DFT results

PBEsol gives Cu substituting for Al in zinc-blende AlAs [F-43m] (1 in 16) (remark: doubtful: the moment doesn't fit the electron count, so bands are partly filled on this k-mesh) a total magnetic moment per cell of 0.884 μ_B and a highest spin magnetic moment among all atomic sites of 0.158 μ_B.
r²SCAN+D3(BJ) gives a (10-11) slab of MgZn2N2 [P-3m1] (5.1 Å thick layer) an ionisation energy of 3.72 eV.
PBEsol predicts that a (100) slab of AgCuAu2Sn2 [Immm] (7.9 Å thick layer) has an E_vac − EF of 4.44 eV.
r2SCAN gives a (001) slab of TaNb2O6 [P4_2/mnm] (13.1 Å thick layer) a surface formation energy of 1.35 J/m^2.
r²SCAN+D3(BJ) predicts that SnTiPtSe6 [P312] has a mass density of 6.412 g/cm³, an average nearest-neighbour interatomic distance of 2.550 angstrom, an a of 6.394 angstrom, a unit cell dimension c of 6.112 angstrom, a mean Pt–neighbor distance (6 nearest neighbors) of 2.525 angstrom and a mean Ti–neighbor distance (6 nearest neighbors) of 2.584 angstrom.
r2SCAN predicts that Sc15WSi32 [P1] has an a of 7.341 angstrom, a length of lattice vector b of 7.361 angstrom and a unit cell dimension c of 14.95 angstrom.
r2SCAN gives a (11-20) slab of ordered In0.6Al0.4P0.2Sb0.8 [R3m] (6.6 Å thick layer) an average nearest-neighbour interatomic distance of 2.634 angstrom, a geometric slab thickness excluding atomic radii of 5.239 angstrom and a minimum distance between any two atoms of 2.307 angstrom.
PBEsol predicts that Yb-site Ti (Ti_Yb) in YbAs [Fm-3m] (substitution level 1/16) has a mean density of states in a window of roughly ±0.4 eV centred on EF of 4.963 states/eV per atom.
rev-vdW-DF2 predicts that Bi-site Pb (Pb_Bi) (site 2 of 3) in La2RhBi4 [P-4m2] (substitution level 1/16) has a mean density of states in a window of roughly ±0.4 eV centred on EF of 0.727 states/eV per atom.
r2SCAN gives a (110) slab of TaRuFeAl [F-43m] (8.5 Å thick layer) a highest spin magnetic moment among all atomic sites of 2.475 μ_B.
r²SCAN+rVV10 predicts that ordered Cd0.5Hg0.5Te [P3m1] has a calculated Eg^dir of 0.167 eV.
MS2 predicts that FeAl3 [P42/mnm] has a calculated band-gap energy of 0.30 eV.
PBEsol predicts that a neutral O interstitial defect (O_i) in Ga3Al2B3P8 [P222] (32 atoms per supercell, pure elements as reference) has a formation enthalpy of -2.11 eV.
HSE06 predicts that a (100) slab of Sr2TaO4 [I4/mmm] (6.0 Å thick layer) has an E_vac − EF of 2.49 eV.
revTPSS predicts that a neutral Rh monovacancy (V_Rh) in RuRh3 [Pm-3m] (32-atom cell, Rh-rich growth conditions) (remark: doubtful: it includes the strain energy of another functional's geometry) has a formation enthalpy of 2.74 eV.
PBEsol gives a (010) slab of AgBi2Se3Cl [P2_1/m] (4.1 Å thick layer) an electron affinity (EA) of 4.04 eV.